Crystal	Symmetry	Case	Functional	Remark	Result
F6 K1 Mn1 V1	P312, #149	-1% biaxial strain in the (0001) plane	CHGNet 0.3.0 (machine-learned potential)	-	energy difference ΔE with respect to the unstrained lattice 0.502 meV/atom; mean in-plane stress σ∥ (positive = tensile) -0.478 GPa
Nb4Mo3Ru	Pmmm	+2% biaxial strain in the (001) plane	PET-OMat-S (machine-learned potential)	-	energy difference ΔE with respect to the unstrained lattice 11.99 meV/atom; mean in-plane stress σ∥ (positive = tensile) 5.573 GPa
Pb2Sn2SeS3	Cmmm	-0.5% uniaxial strain along [001]	r2SCAN+rVV10+SOC	-	energy difference ΔE with respect to the unstrained lattice 0.118 meV/atom; uniaxial normal stress (compression negative) -0.310 GPa
double perovskite NaLa2TaO6	-	-1.5% biaxial strain in the (001) plane, other dimensions held	DFT (PBEsol)	-	energy difference ΔE with respect to the unstrained lattice 6.158 meV/atom; mean in-plane stress σ∥ (positive = tensile) -4.469 GPa
Al4 Rh1 Sc1 Sn1	P4/mmm, #123	+1% biaxial strain in the (100) plane	SevenNet-l3i5 (machine-learned potential)	-	energy difference ΔE with respect to the unstrained lattice 1.878 meV/atom; mean in-plane stress σ∥ (positive = tensile) 1.607 GPa
K2MnCl4Br2	I4/mmm	+2.4% uniaxial strain along [001], other dimensions held	MACE-MPA-0 (machine-learned potential)	-	energy difference ΔE with respect to the unstrained lattice 0.877 meV/atom; uniaxial normal stress (compression negative) 0.403 GPa
K4 O5 W1	I4, #79	+2% biaxial strain in the (110) plane, other dimensions held	Hartree-Fock	-	energy difference ΔE with respect to the unstrained lattice 2.945 meV/atom; mean in-plane stress σ∥ (positive = tensile) 1.137 GPa
Ag4Sn	C2/m	+3.6% biaxial strain in the (100) plane, other dimensions held	MACE-MPA-0 (machine-learned potential)	doubtful	energy difference ΔE with respect to the unstrained lattice 20.10 meV/atom; mean in-plane stress σ∥ (positive = tensile) 4.255 GPa
Cd4 S2 Se1 Te1	Amm2, #38	+0.8% biaxial strain in the (100) plane	Stillinger-Weber (force field)	-	energy difference ΔE with respect to the unstrained lattice 1.158 meV/atom; mean in-plane stress σ∥ (positive = tensile) 0.839 GPa
Ca2HfTiO6	I4/m	+2.4% uniaxial strain along [100], other dimensions held	DFT (PBEsol)	-	energy difference ΔE with respect to the unstrained lattice 5.162 meV/atom; uniaxial normal stress (compression negative) 6.124 GPa
Ga4NP3	P3m1	+2% uniaxial strain along [1-100], other dimensions held	DFT (r2SCAN)	-	energy difference ΔE with respect to the unstrained lattice 3.384 meV/atom; uniaxial normal stress (compression negative) 3.063 GPa
silicon(IV) oxide	P6222, #180	+1.6% uniaxial strain along [0001]	non-SCC DFTB (tight binding)	-	energy difference ΔE with respect to the unstrained lattice 1.027 meV/atom; uniaxial normal stress (compression negative) 1.612 GPa
C4H7I2NS2	Cc, #9	+0.8% uniaxial strain along [010]	PET-MAD-S 1.6 (machine-learned potential)	-	energy difference ΔE with respect to the unstrained lattice 0.026 meV/atom; uniaxial normal stress (compression negative) 0.060 GPa
palladium monosulfide	P63/mmc, #194	-2% biaxial strain in the (0001) plane	MACE-MPA-0 (machine-learned potential)	-	energy difference ΔE with respect to the unstrained lattice 1.899 meV/atom; mean in-plane stress σ∥ (positive = tensile) -0.719 GPa
Hf2ZrTiSi4	Pm	-3% uniaxial strain along [100]	SevenNet-0 (machine-learned potential)	-	energy difference ΔE with respect to the unstrained lattice 9.972 meV/atom; uniaxial normal stress (compression negative) -6.322 GPa
post-perovskite Fe2O3	Cmcm	-2.4% biaxial strain in the (010) plane	DFT (PBEsol)	doubtful	energy difference ΔE with respect to the unstrained lattice 11.59 meV/atom; mean in-plane stress σ∥ (positive = tensile) -9.131 GPa